Simulation summary

With DFT-r2SCAN, we obtain for TaYN2O [Fmmm] (with the lattice vectors of LaTaN2O) a direction-averaged hole mass mh (harmonic mean) of 0.403 m₀.

With DFT-r2SCAN, we obtain for SiAs2O7 [P63/m] a direction-averaged hole mass mh (harmonic mean) of 2.877 m₀.

Calculations on ScBiCu2Se4 [I-42m] with DFT (LDA) yield a direction-averaged hole mass mh (harmonic mean) of 0.613 m₀.

With r2SCAN+D3(BJ), we obtain for C5H4N2S2 [P21/m] (remark: doubtful) a direction-averaged hole mass mh (harmonic mean) of 3.474 m₀.

With DFT-PBEsol, we obtain for Rb4HfS4 [I-42m] a direction-averaged hole mass mh (harmonic mean) of 2.779 m₀.

With DFT-PBEsol, we obtain for CdPb3Se2Te2 [R-3m] (biaxially strained by +1.5% in the (11-20) plane) a direction-averaged hole mass mh (harmonic mean) of 0.424 m₀, a strain energy Es of 2.701 meV/atom and a mean biaxial stress (tension positive) of 1.010 GPa.

With TASK, we obtain for AlLiSiGeO6 [P2] a direction-averaged hole mass mh (harmonic mean) of 2.556 m₀.

Calculations on In3AlP3As [Cm] with DFT-PBEsol yield a direction-averaged hole mass mh (harmonic mean) of 0.162 m₀.

With DFT (LDA), we obtain for ordered WS1.75Te0.25 [P3m1] (remark: doubtful: the gap is so narrow that the bands may be inverted) a direction-averaged hole mass mh (harmonic mean) of 1.039 m₀.

Calculations on Br3F [Cmc21] (pressure: 2 GPa) with GLLB-SC yield a direction-averaged hole mass mh (harmonic mean) of 2.193 m₀.

Calculations on CoI3 [C2/m] (-0.8% [010] uniaxial strain) with DFT (LDA) yield a direction-averaged hole mass mh (harmonic mean) of 1.249 m₀, a strain energy Es of 0.393 meV/atom and a stress along the uniaxial loading direction (positive for tension) of -0.576 GPa.

With r2SCAN+D3(BJ)-ATM, we obtain for ordered Rb0.5Na0.5AgSe [C2/m] a direction-averaged hole mass mh (harmonic mean) of 1.090 m₀.